Q: What does r²SCAN+D3(BJ) give for C26H16Se2 in P21/c?
A: The volume is 10.3 Å³ per atom.

Task: estimate the HSEsol+SOC result for SrPt2As in I-42d.
Answer: calculated band gap 0.00 eV

Task: estimate the LC-ωPBE result for hexagonal CrSi2 (biaxially strained by -1.5% in the (0001) plane).
Answer: calculated smallest direct gap 6.188 eV
Experiment gives unstrained CrSi2 (P6222) a smallest direct gap of 0.67 eV (optical absorption).

Task: estimate the HSE06+D3(BJ) result for C10H10Br2N2 in P-1 (under 2 GPa).
Answer: volume 10.3 Å³ per atom

Q: What does GGA-PBEsol give for Sn2BO3Br in P321?
A: The elastic constant C13 is 17.25 GPa, the elastic constant C33 is 39.92 GPa, the elastic constant C44 is 15.78 GPa, the Poisson's ratio (Hill average) is 0.301, the longitudinal speed of sound in a polycrystal is 3.562 km/s and the transverse speed of sound in a polycrystal is 1.900 km/s.

Task: estimate the HSE result for Tl2LiAlH6 in Fm-3m.
Answer: calculated smallest direct gap 2.403 eV, hole mass (harmonic mean over directions) 0.398 m_e and median energy of the optical transitions 5.708 eV

Task: estimate the r²SCAN result for CsZnCoH6 in P312 (remark: without LO-TO splitting).
Answer: highest zone-center phonon frequency 1863 cm⁻¹

Task: estimate the r²SCAN result for CdSnP2 in Pmn21.
Answer: density of states within about 0.4 eV of the Fermi level 0.041 states/eV per atom and energy relative to the I-42d order 62.34 meV/atom

Task: estimate the GGA-PBEsol result for YSc4AlN6 in P3m1.
Answer: bulk modulus 208 GPa

Q: What does r²SCAN give for MoCoSi in P4/nmm?
A: The transverse speed of sound in a polycrystal is 4.068 km/s and the elastic Debye temperature is 580.9 K.

Q: What does EAM (force field) give for Ta8CoPd3 in P4/mmm (remark: doubtful: it relaxed to a cell whose proportions differ from the given one's by over 8%)?
A: The volume is 16.4 Å³ per atom.

Task: estimate the GFN1-xTB (tight binding) result for Ge4SiC in P3m1.
Answer: density of states within about 0.2 eV of the Fermi level 0.124 states/eV per atom, elastic constant C11 -103.4 GPa, elastic constant C12 282.6 GPa, elastic constant C13 48.78 GPa, elastic constant C33 174.6 GPa and elastic constant C44 -23.00 GPa